Computed values

Sr3Ir2Sn4 [C2/m]
functional: r2SCAN meta-GGA
bare intraband plasma frequency ħω_p: 2.79 eV
minimum Drude plasma frequency over polarization directions: 2.15 eV
lowest plasmon excitation energy: 11.89 eV
solar-weighted absorptance of an optically thick sample: 52 %
visible light transmittance of a 10 nm film: 33 %
spectral width of the hyperbolic regime: 0.00 eV

AlCoPa [#189]
functional: r2SCAN meta-GGA
bare intraband plasma frequency ħω_p: 2.57 eV
minimum Drude plasma frequency over polarization directions: 2.01 eV
lowest plasmon excitation energy: 16.26 eV
solar-weighted absorptance of an optically thick sample: 41 %
visible light transmittance of a 10 nm film: 14 %
spectral width of the hyperbolic regime: 0.00 eV